## Ga2LuAlO6 in R3, +1% uniaxial strain along [0001]
DFT (PBE) results
a-axis length: 5.176 Å
c-axis length: 13.72 Å
density ρ: 6.847 g cm⁻³
⟨d_NN⟩: 1.960 Å
d_min(Lu–first shell): 2.150 Å
d_max from Lu to its first coordination shell: 2.344 Å

## Nb3P in I-42m, at 5 GPa
DFT (PBEsol) results
a-axis length: 10.11 Å
c-axis length: 4.928 Å
density ρ: 8.176 g cm⁻³
⟨d_NN⟩: 2.542 Å
d_min(P–first shell): 2.527 Å
d_max from P to its first coordination shell: 2.562 Å
experiment: Nb3P (P42/n) at ambient pressure: density 7.875 g/cm³ (X-ray)

## NiAs-type MoN in P63/mmc, +1.5% biaxial strain in the (0001) plane
PET-OMat-S (machine-learned potential) results
energy difference ΔE with respect to the unstrained lattice: 8.034 meV/atom
mean biaxial stress (tension positive): 8.333 GPa

## TiTa2NbN4 in R3m
PET-MAD-S 1.6 (machine-learned potential) results
elastic stiffness constant C44: 160.3 GPa
isotropic Poisson ratio (VRH): 0.312
longitudinal sound speed in the polycrystalline material: 5.836 km/s
transverse elastic wave velocity in the polycrystal: 3.052 km/s
Debye temperature Θ_D from the average sound velocity: 464.4 K

## InGaSb2 in P3m1
DFT (PBE) results
bulk modulus K: 39 GPa

## CdCu2O3 in P3m1
DFT (PBE) results
DOS within ~0.2 eV of E_F: 0.854 states/eV per atom
spin polarization near the Fermi level: -26.62 %
highest spin magnetic moment among all atomic sites: 0.391 μ_B

## ordered ZnSe0.5Te0.5 in R3m, +1% biaxial strain in the (0001) plane
DFT (PBEsol) results
strain component in the direction normal to (0001): -0.627 %

## Fe3Co in Cmmm, -1.5% uniaxial strain along [001]
DFT-LDA results
V/N: 10.4 Å3/atom

## InGa4AlSb6 in P3m1
DFT (PBE) results
density ρ: 5.113 g cm⁻³
⟨d_NN⟩: 2.713 Å
a-axis length: 4.436 Å
c-axis length: 21.94 Å
mean bond length between the Sb site and its 4 nearest neighbours: 2.726 Å

## Pb2ZrSnO6 in Pmm2
mBJ results
hole conductivity effective mass (directional harmonic mean): 1.058 mₑ

## half-Heusler ThPtSn
SCAN results
V/N: 25.6 Å3/atom

## Ba2NbSnO6 in P4/mmm, +1.6% biaxial strain in the (110) plane, other dimensions held
DFT (PBE) results
DOS within ~0.2 eV of E_F: 0.106 states/eV per atom
energy difference ΔE with respect to the unstrained lattice: 5.212 meV/atom
mean biaxial stress (tension positive): 3.831 GPa

## rock-salt BaS in Fm-3m
rSCAN results
calculated bandgap energy: 2.49 eV
experiment: band gap 3.81 eV (NaCl type, single crystal, 2 K, indirect, X conduction band to Γ valence band)

## rutile-type CaBr2
LDA (VWN) results
remark: doubtful: it includes the strain energy of another functional's geometry
relative energy E_rel (reference: Pnnm structure): 7.32 meV/atom

## ordered Sc0.5Al0.25In0.25N in P2/m
PET-MAD-S 1.6 (machine-learned potential) results
V/N: 10.9 Å3/atom

## CsBaBr3 in Pnma, on the lattice of CsPbBr3
r2SCAN meta-GGA results
hole conductivity effective mass (directional harmonic mean): 2.578 mₑ